We ran r²SCAN+rVV10//rev-vdW-DF2 on the reaction Mo((CH3)3CN)2(N(CH3)2)2* → Mo((CH3)3CN)(N(CH3)2)2* + (CH3)3CN* on Mo(110) precovered with 9.1 O per nm² (1.75 nm² of surface per periodic cell) (remark: this method puts whole depositions too far uphill; the layer rearranges into a higher form than its reference, and a lower one may exist) and found that its Δ_rE for separately adsorbed species is -2.43 eV.

When the reaction hexyne → C6H10(CH3)* (in which the surface's Si-C bond parts, with what it took from the surface in brackets; hexyne = 3-hexyne) on methylated amorphous SiO2 (a model of SiOCH), with 2.8 Si-CH3 and 1.4 OH per nm² (1.45 nm² cell) is calculated with r²SCAN+rVV10 (remark: this method missed its lab check on barriers; one patch of a glass that a learned potential made; the slab may have a lower form), the activation barrier relative to the adsorbed state is 3.61 eV and the saddle-point energy relative to the isolated reactants is 2.85 eV.

We ran scalar-relativistic r²SCAN on a two-atom system of uncharged Be and La in free space (lowest-energy electronic state found) and found that its ΔE from the lowest to the next-lowest electronic configuration found at R = 0.4 Å is 0.52 eV, its ΔE from the lowest to the next-lowest electronic configuration found at R = 0.45 Å is 0.34 eV, its ΔE from the lowest to the next-lowest electronic configuration found at R = 0.5 Å is 0.03 eV, its ΔE from the lowest to the next-lowest electronic configuration found at R = 0.6 Å is 0.67 eV, its ΔE from the lowest to the next-lowest electronic configuration found at R = 0.9 Å is 0.95 eV and its ΔE from the lowest to the next-lowest electronic configuration found at R = 1 Å is 0.67 eV.

When the reaction NH2* + Hacac → acac* + NH3 (Hacac = acetylacetone (enol)) on a-Si₃N₄ with an areal density of 4.3 per nm² for NH₂ and 4.3 per nm² for NH (cell footprint 1.16 nm²) is calculated with optB88-vdW//r²SCAN+rVV10 (remark: not checked against measurements; its edge-sharing tetrahedra may be unusually reactive; one patch of a glass that a learned potential made; the slab has a lower form), the reaction energy from the separated reactants to the separated products is -0.56 eV.

We ran PBEsol on r²SCAN geometries on a recoiling Ge atom in Ge (space group Fd-3m) (bonded to 4 Ge, 144-atom cell at 0 K, kicked about 3° off [-1-1-1], 69° from pointing at a bonded neighbour, on a line that passes 2.1 Å from the Ge atom 4.2 Å ahead, one trajectory after a recoil of 9.95 eV) (remark: not checked against measurements) and found that its stored energy of the relaxed damage is 4.45 eV.

We ran r²SCAN+rVV10 on free-standing 1T-PtS₂ monolayer with P at the S site (remark: such values missed their lab check) and found that its (+1/0) CTL above the VBM is 0.04 eV, its (+1/0) CTL below the CBM is 2.02 eV, its ε(+1/0) vs. vacuum is -6.64 eV, its (0/-1) CTL above the VBM is 1.23 eV, its (0/-1) CTL below the CBM is 0.83 eV and its ε(0/-1) vs. vacuum is -5.45 eV.

We ran ωB97X-D3(BJ) on gaseous TaF5(PH3) (name: pentafluoro(phosphine)tantalum) and found that its stockholder (Hirshfeld) charge on Ta is 0.84 e, its minimum Hirshfeld charge on a single F atom is -0.24 e, its maximum Hirshfeld partial charge among the F atoms is -0.20 e and its Hirshfeld charge of the phosphine ligand is 0.31 e.

When the gas-phase reaction TiH(OiPr)3 → Ti(OiPr)2 + iPrOH is calculated with transition-state theory on PBE0-D3(BJ) (remark: not checked against measurements; the saddle lies below the separated products; the products need a change of spin), the log10 of the first-order rate coefficient at the high-pressure limit, in s⁻¹, at 200 °C is -13.0, the log10 of the first-order rate coefficient at the high-pressure limit, in s⁻¹, at 300 °C is -8.4 and the log10 of the first-order rate coefficient at the high-pressure limit, in s⁻¹, at 400 °C is -5.2.

When gaseous ScCl2Br (name: bromodichloroscandium) is calculated with ωB97X-D3(BJ), the energy of zero-point vibrations is 0.092 eV.

When the CsCl-type RuSi(110) slab with one Ti-for-Si substitution 4.2 Å below its Ru/Si-terminated surface is calculated with BEEF-vdW on rescaled rev-vdW-DF2 geometries (remark: the same calculation in rev-vdW-DF2 missed its lab check on pure metals), the Ti_Si defect formation energy with chemical potentials from solid Ti and solid Si is -0.91 eV.

When a surface Si atom (bonded to H and 2 Si, and to Si of the adsorbate; 0.1 Å above the adsorbate-free surface's top heavy atom; one of 2 alike) beside reacted SiF2 (inserted into a surface Si-Si bond) on Si(100)-(2×1), with one H on each dimer atom (coverage 0.85 per nm²) is calculated with HSE06 ΔSCF on r²SCAN+rVV10 geometries (remark: its lab check passed, but had no case like this; other products may be lower), the Si 2p3/2 core ionization energy (relative to the vacuum level of the surface with no adsorbate, calibrated using one experimental peak) is 104.16 eV and the XPS chemical shift of Si 2p3/2 from the substrate component is 0.25 eV.

We ran r2SCAN on Ti substituting for Si at the coincidence interface of C54 TiSi2(001) with Ti-terminated TiN(111) (substituting for Si 1.4 Å from the interface plane, one antisite atom per 1.38 nm², matched at 7:19 surface cells, rotated by 4.2°, TiN strained by -3.1% and -3.6%, with a the shortest axis and c the longest) (remark: not checked against measurements; an idealized interface, with no sites tried inside the TiN; may not be fully relaxed; the host has moments that may be an artifact; the interface was relaxed in a higher electronic state; the boundary rebuilt around the antisite atom; the antisite atom relaxes over 1 Å off that site) and found that its E_seg relative to a substitutional site in bulk TiSi₂ (negative if bound) is -1.29 eV.